First-principles data

Within r2SCAN+rVV10, the (010) facet of Y<sub>5</sub>PTe<sub>5</sub> in C2/m (top layer Y<sub>5</sub>PTe<sub>5</sub>, then Y<sub>5</sub>PTe<sub>5</sub>) is found to have a direction-averaged surface stress (tensile positive) of 1.1 N/m. The (10-10) facet of ErZnAl in P6<sub>3</sub>/mmc (top layer ZnAl, then 2 Er) was studied in r2SCAN, where its direction-averaged surface stress (tensile positive) equals 2.3 N/m. Within r2SCAN, the (10-10) surface of NiMnSe2 in P-3m1 (ending in Se over NiMn) is found to have a direction-averaged surface stress (tensile positive) of 1.3 N/m. Within r2SCAN+rVV10, the (110) surface of anti-Ruddlesden-Popper Ca4Sb2O in I4/mmm (ending in half a plane of Ca over Ca2Sb2O) is found to have a direction-averaged surface stress (tensile positive) of 0.6 N/m.